Calculated properties

Formula	Space group	Case	Method	Remark	Result	measured
LaFe2Si2	I4/mmm	(100) surface, 6.1 Å film	DFT-LDA	doubtful	computed band gap 0.0 eV	-
chalcostibite CuSbS2	Pnma	(100) surface, 9.0 Å film	DFT (PBE)	-	electron affinity 4.7 eV	CuSbS2 (Pnma): electron affinity = 3.43 eV (XPS)
(111) cubic Cs2 I6 Sn1 surface	#225	13.3 Å slab	DFT (PBE)	-	electron affinity 5.4 eV	-
(001) α-NaVO₃ surface	-	11.1 Å slab	PBEsol+U	doubtful: it includes the strain energy of another functional's geometry	surface energy 0.5 J/m2	-
HfPt3S3Te2Se3	-	sheet	WC	doubtful: it includes the strain energy of another functional's geometry	energy of mixing from HfPt3S3Se5 and HfPt3S3Te5 as such sheets 4.790 meV/atom	-
(100) monoclinic Al3 As6 Ga1 In2 surface	#12	6.8 Å slab	vdW-DF	doubtful: it includes the strain energy of another functional's geometry	surface energy 0.4 J/m2	-
InS	C2/m	sheet, 3 layers	PBE+D3(BJ)	-	ionization potential 5.8 eV	-
trigonal Al1 N2 Sc1	#156	germanium replacing nitrogen (next to 3 Al and 1 Sc), sublattice concentration 1/18	r²SCANh	doubtful	computed widest gap near the Fermi level 1.327 eV	-
TaSiC2	P63mc	(10-10) surface, 8.3 Å film	DFT (PBE)	-	density of states within about 0.2 eV of the Fermi level 0.189 states/eV per atom	-
monoclinic Al2 In1 N6 Sc3	#8	-	DFT (PBEsol)	-	formation energy -1.4 eV/atom	-
(112̄0) trigonal Cd2 Hg1 Se1 Te2 surface	#156	9.0 Å slab	DFT (PBEsol)	-	surface energy 0.2 J/m2	-
2H-MoS₂	-	neutral molybdenum interstitial, 24-atom supercell, S-rich conditions	revTPSS	doubtful: it includes the strain energy of another functional's geometry	formation energy 5.2 eV	-
monoclinic Ge2 Si1 Sn1	#6	antimony replacing germanium (site 4 of 6), doped with 16.7% antimony	PBE+rVV10L	-	density of states within about 0.4 eV of the Fermi level 0.256 states/eV per atom	-
Hf3Se5S	P31m	-	MACE-MPA-0+D3(BJ) (machine-learned potential)	-	volume 23 Å³/atom	-
monoclinic Ge2 Si9 Sn1	#8	-	DFT (PBEsol)	-	mean distance from Ge to its 4 nearest neighbours 2.386 Å; mean distance from Sn to its 4 nearest neighbours 2.544 Å	-
Al5Ga3Te4Se4	-	sheet	MACE-MPA-0+D3(BJ) (machine-learned potential)	doubtful: the cell and its end members may not have kept one structure	energy of mixing from Ga2TeSe and Al2TeSe as such sheets -22.82 meV/atom	-